DFT results

With mBEEF, we obtain for Ca4MgTe4S (#71) (remark: doubtful: the cell and its end members may not have kept one structure) an energy of mixing from Ca4MgS5 and Ca4MgTe5 in the Immm structure of 31.22 meV/atom.